Formula	System	Functional	Remark	Result
cyclo[C(CH2CH2)CHCHCHCH]* + * → cyclo[C(CHCH2)CHCHCHCH]* + H* over Ru(10-11)	-	optB88-vdW//rev-vdW-DF2	not checked against measurements	ΔE_rxn (species adsorbed separately) -0.72 eV
reaction Al(C2H5)(Cp)* → Al(Cp)* + C2H5* on Al/Ni-terminated NiAl(110)	-	optB88-vdW//rev-vdW-DF2	this method puts whole depositions too far uphill	ΔE_rxn (species adsorbed separately) -0.02 eV
a-HfO2 with an OH site density of 6.7 sites/nm²	reaction [C2H3O2]* + HfCl4 → Cl* + [C2H3O2]HfCl3* at a full inhibitor layer of acetic acid (bound by AcOH + OH* → C2H3O2* + H2O; 6.7 per nm²), less one molecule per cell,, in-plane cell area 1.19 nm²	ωB97M-V//r2SCAN+rVV10	not checked against measurements; in the adsorbed product the ligand only bridges to the surface; one patch of a glass that a learned potential made	reaction energy to the adsorbed products, relative to the separated reactants -1.79 eV
amorphous hydrogenated silicon carbonitride (a-SiCN:H) containing 39 at.% hydrogen (Si36N22C28H54 model)	reaction Si-N + HF → Si-F + H-N of one molecule with one Si-N bond, single representative site, d(Si–N) = 1.77 Å, attacked Si coordination: 1 N + 3 C, leaving N coordination: 3 Si, ∠Si–N–Si = 113° and 119° to the breaking bond	PBE0-D3(BJ) on r2SCAN+rVV10 geometries	the same calculation in r2SCAN+rVV10 missed its lab check on reaction energies; the glass is a bond-switching model	energy of reaction from the separated gas molecule and glass, negative when energetically favored 0.11 eV
elementary step cyclo[CH(SiCl3)CHCHCHCH]* → C5H5* + SiCl3* on C49-TiSi2(021) (Si termination, cell axes a < c < b)	-	RPBE//rev-vdW-DF2	not checked against measurements	ΔE_rxn (species adsorbed separately) -0.10 eV
reaction of adsorbed MoO2Br2 with adsorbed BH2 to form adsorbed MoO2Br and BH2Br on Mo(110)	-	r2SCAN+rVV10//rev-vdW-DF2	this method puts whole depositions too far uphill	ΔE_rxn (species adsorbed separately) 0.93 eV
hydrogen transfer from adsorbed BH2OCH(CH2N(CH3)2)(CH3) to the Cu(111) surface leaving adsorbed BHOCH(CH2N(CH3)2)(CH3)	-	r2SCAN+rVV10//rev-vdW-DF2	not checked against measurements	ΔE_rxn (species adsorbed separately) -0.05 eV
amorphous Si36O75H6 cell representing SiO2 with one OH per six silicon atoms	reaction Si-O + NH3 → Si-NH2 + H-O of one molecule with one Si-O bond, lowest among the bonds of this kind examined	r2SCAN+rVV10	this method missed its lab check on reaction energies; the glass is a bond-switching model	energy of reaction from the separated gas molecule and glass, negative when energetically favored -0.39 eV
Nb(110) at a terrace loading of 7.3 F/nm²	etch step *NbOF + *F → NbOF2(g) (the Nb is an adatom, and takes F from the terrace), 1.23 nm² slab cell	RPBE//r2SCAN+rVV10	not checked against measurements; the open-shell product is less sure	reaction energy including product desorption 2.60 eV; E_des of the gaseous product 2.24 eV
elementary step CH3CH2CH2* → CH3CHCH2* + H* at the Al/Rh-terminated (110) surface of RhAl	-	optB88-vdW//rev-vdW-DF2	not checked against measurements	ΔE_rxn (species adsorbed separately) -0.34 eV
reaction cyclo[CH2CH2CH2CH2CH2]* → cyclo[CH2CH2CH2CH2CH]* + H* on Si-terminated hexagonal MoSi2(10-11)	-	r2SCAN+rVV10//rev-vdW-DF2	not checked against measurements	ΔE_rxn (species adsorbed separately) -0.53 eV
the reaction Ru(dmbd)(CO)3* → Ru(CH3C(CH2)C(CH2)CH2)(CO)3* + H* on Ru/Si-terminated CsCl-type RuSi(110)	dmbd: 2,3-dimethylbutadiene	optB88-vdW//rev-vdW-DF2	this method puts whole depositions too far uphill	ΔE_rxn (species adsorbed separately) -0.90 eV
the reaction H2* → 2 H* on Ir(111) precovered with 13.6 F per nm²	1.03 nm² cell	r2SCAN+rVV10//rev-vdW-DF2	not checked against measurements	ΔE_rxn (species adsorbed separately) 0.00 eV
a-Al2O3 with an OH site density of 7.2 sites/nm²	reaction WF6 → WF5* + F*, in-plane cell area 1.11 nm²	ωB97M-V//r2SCAN+rVV10	not checked against measurements; one patch of a glass that a learned potential made; other bonds change too; the slab has a lower form	reaction energy to the adsorbed products, relative to the separated reactants -1.69 eV
NiSi(111) surface reaction SiClN(C(CH3)(NCH(CH3)2))(CH(CH3)2) → SiN(C(CH3)(NCH(CH3)2))(CH(CH3)2) + Cl (Ni/Si termination, all species adsorbed)	-	optB88-vdW//rev-vdW-DF2	not checked against measurements; the surface itself rearranges	ΔE_rxn (species adsorbed separately) -0.76 eV
Ni(CH2CHCH2)(CH2CHCH)* decomposition to Ni(CH2CHCH2)* + CH2CHCH* on an Ni-terminated δ-Ni2Si(100) slab with axes labelled so that b < a < c	-	r2SCAN+rVV10//rev-vdW-DF2	this method puts whole depositions too far uphill	ΔE_rxn (species adsorbed separately) -0.09 eV
otherwise H-terminated Si(110)	reaction SiH2Cl* + H* → SiH2* + HCl(g) (elimination from an adsorbed fragment; the group's Cl leaves with the other site's H, and its Si atom bonds to that site) at two bonded surface atoms (Si-SiH2Cl and Si-H), in-plane supercell area 1.25 nm²	r2SCAN+rVV10	not checked against measurements	ΔE_rxn (separated products) 2.48 eV; reaction energy to the adsorbed products, before desorption 2.28 eV; product desorption energy 0.20 eV
SiBr2CH3* → SiBrCH3* + Br* on the Si-terminated tetragonal WSi2(112) surface	-	optB88-vdW//rev-vdW-DF2	not checked against measurements	ΔE_rxn (species adsorbed separately) -0.35 eV
amorphous-phase HfAl2O5	reaction Al-O + NH3 → Al-NH2 + H-O of one molecule with one Al-O bond, at one 1.83 Å bond picked for a low transition state and for a low product, with the attacked Al bonded to 4 O, and the leaving O to 2 Al and 1 Hf at angles of 109° and 132° to the bond	rev-vdW-DF2 on r2SCAN+rVV10 geometries	the same calculation in r2SCAN+rVV10 missed its lab check on reaction energies; a learned potential made the glass; other bonds change too; the search is unsure in glasses with a metal	energy of reaction from the separated gas molecule and glass, negative when energetically favored 0.16 eV
Re(0001) at a terrace loading of 1.0 F/nm²	etch step *ReF3 + *F → ReF4(g) (the Re is an adatom, and takes F from the terrace), 1.05 nm² slab cell	RPBE//r2SCAN+rVV10	not checked against measurements	reaction energy to the adsorbed products, before desorption 0.39 eV; reaction energy to the adsorbed product in its most stable configuration found 0.18 eV
amorphous Si3N4 with surface densities of 4.3 NH2 and 4.3 NH per nm²	reaction N-H* + MoCp2H2 → N-MoH(C5H5)2* + H2 (MoCp2H2 = bis(cyclopentadienyl)dihydridomolybdenum) at a full inhibitor layer of acetylacetone (enol) (bound by Hacac + NH2* → C5H7O2* + NH3; 3.4 per nm²), less one molecule per cell,, in-plane cell area 1.16 nm²	rev-vdW-DF2//r2SCAN+rVV10	not checked against measurements; its edge-sharing tetrahedra may be unusually reactive; one patch of a glass that a learned potential made; the separated products may be too high; the slab has a lower form	ΔEr for non-interacting reactants going to non-interacting products 1.06 eV
reaction of adsorbed Si3H8 with adsorbed Br to form adsorbed SiH3SiH2SiH2 and adsorbed HBr on the Si-terminated (110) facet of Mo3Si	-	rev-vdW-DF2	not checked against measurements; an adsorbate has partly split	ΔE_rxn (species adsorbed separately) 0.92 eV
the reaction Ir(PF3)* → Ir* + PF3* on Si-terminated IrSi(011) (axes b < a < c)	-	optB88-vdW//rev-vdW-DF2	this method puts whole depositions too far uphill	ΔE_rxn (species adsorbed separately) 0.87 eV
the reaction Al(Cp)* → Al* + (Cp)* on Al-terminated θ-CuAl2(001) precovered with 10.9 Al per nm²	1.46 nm² cell	optB88-vdW//rev-vdW-DF2	this method puts whole depositions too far uphill; the surface itself rearranges; an adsorbed state may be short-lived	ΔE_rxn (species adsorbed separately) -0.14 eV
the reaction RhCl(CO)* → RhCl* + CO* on Rh(111)	-	rev-vdW-DF2	this method puts whole depositions too far uphill	ΔE_rxn (species adsorbed separately) 0.47 eV
fluorosilicate glass (SiOF) with 7% F (modelled as Si36F8O68)	reaction Si-F + H2O → Si-OH + HF of one molecule with one Si-F bond, lowest found in a search over such bonds	rev-vdW-DF2 on r2SCAN+rVV10 geometries	the same calculation in r2SCAN+rVV10 missed its lab check on reaction energies; the glass is a bond-switching model	ΔE_rxn (vs. free molecule + empty glass, by-product removed to the gas phase, negative = favourable) 0.21 eV
otherwise H-covered Si(001)-2×1	reaction Si2H6(g) → SiH3* + SiH3* (dissociative adsorption; SiH3 goes to the Sb atom and SiH3 to the Si atom) at the two atoms of one dimer (bare Si and bare Sb), 2.36 nm² cell	HSE06-D3(BJ)//r2SCAN+rVV10	not checked against measurements; other bonds change too; the surface rearranged as it relaxed	reaction energy relative to the separated reactants -0.54 eV
amorphous MoO3 surface bearing 4.1 OH groups per square nanometer, a model of the native oxide on Mo metal	reaction butanal → C4H7O* + H* (by C-H scission), in-plane cell area 1.46 nm²	r2SCAN+rVV10	not checked against measurements; one patch of a glass that a learned potential made	reaction energy to the adsorbed products, relative to the separated reactants -0.65 eV
hydroxylated monoclinic ZrO2(-111), with 4.5 bridging OH per nm²	reaction O-[C4H12NSi]* + MoO2Cl2 → O-MoOCl2(O[C4H12NSi])* at a full inhibitor layer of bis(dimethylamino)dimethylsilane (bound by SiMe2(NMe2)2 + H* → SiC4H12N* + C2H7N; 2.3 per nm²), 1.33 nm² cell	optB88-vdW//r2SCAN+rVV10	not checked against measurements; the reference layer relaxed to a lower form	reaction energy to the adsorbed products, relative to the separated reactants 0.18 eV
WBr5* + Al* -> WBr4* + AlBr* on W (110)	-	rev-vdW-DF2	this method puts whole depositions too far uphill	ΔE_rxn (species adsorbed separately) -0.78 eV
surface-fluorinated β-Ga2O3(010), 11.6 F nm⁻²	ligand transfer F* + AlCl(CH3)2 → Cl* + AlF(CH3)2, which hands Cl to a top Ga atom (originally bonded to 3 F and 2 O; already with 2 Cl in place of as many F), 1.37 nm² slab cell	ωB97M-V//r2SCAN+rVV10	not checked against measurements; other bonds change too; the surface is metastable, as it has a lower form	final-state energy before desorption, relative to the separated reactants -1.81 eV
bare TiN(100) slab	reaction MoOCl4 → MoOCl3* + Cl* at a full inhibitor layer of butanethiol (bound by BuSH → C4H9S* + ½ H2; 5.6 per nm²), in-plane cell area 1.78 nm²	rev-vdW-DF2//r2SCAN+rVV10	not checked against measurements; other bonds change too; the inhibitors move aside, over an unknown barrier; the reference layer relaxed to a lower form	reaction energy to the adsorbed products, relative to the separated reactants 0.51 eV